HSE06 predicts that BaPdGe$_{2}$ (space group R$\bar{3}$m) has a theoretical bandgap of 0.00 eV.
r2SCAN-L gives Li substituting for Ti (14-fold site) in Ti (space group P6/mmm) (11.1% Li) a DOS within ~0.4 eV of E$_{F}$ of 1.161 states/eV per atom.
r2SCAN predicts that Mn$_{2}$CoAl$_{2}$B$_{2}$ (space group Cmmm) has an a-axis lattice constant of 2.852 Å, a lattice parameter b of 16.69 Å, a lattice parameter c of 2.829 Å, a theoretical density of 6.030 g/cm3, an average nearest-neighbor distance ⟨d$_{NN}$⟩ of 2.102 Å and a shortest nearest-neighbor distance of 1.744 Å.
HSE06 predicts that a (100) slab of MgPdAu$_{6}$ (space group I4/mmm) (10.0 Å film) (remark: doubtful) has a DOS within ~0.2 eV of E$_{F}$ of 0.270 states/eV per atom.
HSE06 predicts that Ag$_{3}$Zn$_{3}$In (space group P6$_{3}$/m) has a theoretical bandgap of 0.00 eV.
OFR2 gives Pb incorporated on the In sublattice (site 5 of 5) in In$_{5}$Ga$_{2}$P$_{4}$As$_{3}$ (space group Cm) (1 in 10) a theoretical energy separation between the highest filled and lowest empty states of 0.000 eV.
PBEsol predicts that Zn incorporated on the Pd sublattice (5-fold site) in Ba$_{2}$PtPd$_{3}$Ga$_{4}$ (space group C222) (1 in 9) has a DOS within ~0.4 eV of E$_{F}$ of 0.531 states/eV per atom.
r2SCAN gives a (100) slab of CdHg$_{2}$SeTe$_{2}$ (space group Cmc2$_{1}$) (13.5 Å film) an average nearest-neighbor distance ⟨d$_{NN}$⟩ of 2.718 Å, a distance between the top and bottom atomic planes of the slab of 11.68 Å and a shortest nearest-neighbor distance of 2.668 Å.
HSE06 gives a (110) slab of Pb$_{4}$SnSeTe$_{4}$ (space group I4mm) (9.5 Å film) an ionisation energy of 4.62 eV.
r2SCAN predicts that neutral Bi on the Sr site in SrCaAgBi (space group F$\bar{4}$3m) (32-atom cell, from the pure elements) has an E$_{f}$ of 2.65 eV.
HSE06 gives ZnCdSn$_{2}$O$_{6}$ (space group R32) a theoretical bandgap of 2.71 eV.
optB86b-vdW+SOC gives a (10$\bar{1}$0) slab of Ni3Sn-type UPt$_{3}$ (9.8 Å film) (remark: doubtful) an E$_{vac}$ − E$_{F}$ of 4.07 eV.
HSE06 predicts that a (110) slab of KAg$_{3}$Te$_{2}$ (space group C2/m) (8.6 Å film) has a theoretical bandgap of 1.60 eV.
r2SCAN+SOC predicts that Si incorporated on the Nb sublattice in NbS (space group P3m1) (1 in 18) (remark: doubtful: it includes the strain energy of another functional's geometry) has a ΔE$_{sub}$ of 3.18 eV.
r2SCAN predicts that Rb substituting for Sr in SrCuO2 (space group Cmcm) (1 in 8) has an a-axis lattice constant of 3.662 Å, a lattice parameter b of 16.24 Å, a lattice parameter c of 3.899 Å, an average nearest-neighbor distance at the 7-coordinate dopant site of 2.787 Å and a ΔV$_{atom}$/V$_{atom}$ of 1.704 %.
r2SCAN+D4+SOC gives the (001) surface of Ba8AuIn2 (space group C2/m) (22.7 Å film) a DOS within ~0.2 eV of E$_{F}$ of 1.000 states/eV per atom.